{"compound": "(0001) slab in vacuum with 10 cation layers cleaved from bulk wurtzite GaN (space group P6_3mc)", "system": "2×2 supercell, 1 N³⁻ per 35 Å² cell moved from the −P face to the +P face", "method": "r2SCAN+rVV10", "remark": "not checked against measurements; unsure, as the film's gap is nearly or fully closed in r2SCAN+rVV10; rough", "energy of a triplet state above the singlet [eV]": 0.9}